Computed values

## barium ruthenium germanide BaRu2Ge2 (space group No. 70), neutral vacancy on the Ge sublattice, 30-atom supercell
DFT-r2SCAN results
DOS within ~0.4 eV of E_F: 0.438 states/eV per atom

## Nb8Mn5Fe3 (space group Pm-3m)
HISS results
DOS within ~0.4 eV of E_F: 0.375 states/eV per atom
DOS spin polarization near E_F: 31.42 %
max. atomic spin moment m_s: 2.466 μ_B

## YHfCo4 intermetallic (space group No. 216)
DFT-PBEsol results
DOS within ~0.4 eV of E_F: 1.252 states/eV per atom
DOS spin polarization near E_F: -35.20 %
max. atomic spin moment m_s: 0.750 μ_B

## zirconium molybdenum boride Zr2MoB6 (space group No. 191), Sc substitutional on Zr, 1 in every 12 substituted
DFT-PBEsol results
DOS within ~0.4 eV of E_F: 0.365 states/eV per atom

## CaPd12Sn3 intermetallic (space group No. 123), Sb substitutional on Sn (site 2 of 2), 1 in every 6 substituted
DFT (LDA) results
DOS within ~0.4 eV of E_F: 0.503 states/eV per atom

## TaIrRhZn intermetallic (space group No. 119), neutral vacancy on the Ta sublattice, 32-atom supercell
BEEF-vdW results
DOS within ~0.4 eV of E_F: 0.403 states/eV per atom

## La5YIn6 intermetallic (space group No. 71)
DFT-HSE06 results
DOS within ~0.4 eV of E_F: 0.454 states/eV per atom

## WCrB (space group Pnma), neutral W vacancy, 24-atom cell
r²SCAN+rVV10 results
DOS within ~0.4 eV of E_F: 0.517 states/eV per atom

## Ca2BN (space group C2/m)
DFT-r2SCAN results
DOS within ~0.4 eV of E_F: 0.303 states/eV per atom

## Ni2In3 (space group P-3m1), Ti substituting for In (11-fold site), 1 in 18
DFT-PBEsol results
DOS within ~0.4 eV of E_F: 0.388 states/eV per atom

## uranium vanadium oxide UV2O6 (space group No. 162)
rVV10+U results
remark: doubtful
DOS within ~0.4 eV of E_F: 0.470 states/eV per atom
DOS spin polarization near E_F: 95.05 %

## titanium monoboride (space group No. 62), Ga substitutional on B, doped with 6.25% gallium
HSE03 results
DOS within ~0.4 eV of E_F: 0.396 states/eV per atom

## NbMo5Pt2 intermetallic (space group No. 115)
r²SCAN+SOC results
DOS within ~0.4 eV of E_F: 1.008 states/eV per atom

## Cu5In intermetallic (space group No. 189), Cd substitutional on In, 1 in every 6 substituted
SOGGA11 results
DOS within ~0.4 eV of E_F: 0.273 states/eV per atom

## barium platinum nitride BaPtN (space group No. 131), neutral O interstitial defect, 24-atom supercell
DFT-HSE06 results
DOS within ~0.4 eV of E_F: 0.264 states/eV per atom

## Mg8Pt2Bi3 intermetallic (space group No. 65), neutral vacancy on the Bi sublattice (11-fold site), 26-atom supercell
DFT-PBEsol results
DOS within ~0.4 eV of E_F: 0.346 states/eV per atom